We ran DFT (r2SCAN) on V substituting for W in Ba2ZnWO6 (space group Fm-3m) (1 in 4) and found that its largest spin moment on one atom is 0.110 μB.

We ran DFT (r2SCAN) on the (11-20) surface plane of rhombohedral La<sub>2</sub>CoCuO<sub>6</sub> (space group R-3, No. 148) (8.2 Å slab) (remark: doubtful) and found that its largest spin moment on one atom is 2.200 μB.